Crystal, Space group, Case, Method, Surface energy per unit area [J/m²]
(112̄0)-oriented Zr₄GaSnC₂ surface, "P6̄m2, #187", film thickness 8.3 Å, PBEsol, 2.13
(100)-oriented ErV₂Ga₄ surface, "I4/mmm, #139", film thickness 9.8 Å, MACE-MPA-0 (machine-learned potential), 1.44